First-principles data

Q: What does HSE06 on r2SCAN geometries give for an In atom (neighbours O at 2.10, 2.13, 2.23 and 2.33 Å; nearest metal Ga at 2.91 Å; 1.97 Å from the defect) with the most spin in its sphere at an O vacancy (charge +1; the missing O was bonded to 2 In and 1 Ga; nearest metals Ga at 1.9 Å, In at 2.0 Å, In at 2.5 Å, Ga at 3.3 Å and In at 3.7 Å) in reduced-density amorphous InGaZnO₄ (ρ = 4.75 g cm⁻³) (remark: a learned potential made the glass; this form is never the stable one in HSE06)?
A: The local s spin magnetization inside the PAW sphere is 0.094 electrons, the p-projected spin density integrated over the atomic PAW sphere is 0.059 electrons and the d-orbital spin population in the atom's PAW sphere is 0.013 electrons.